Computed values

Crystal; Space group; Functional; Calculated bandgap [eV]
ScPt₂Cu; I4/mmm; DFT-HSE06; 0.00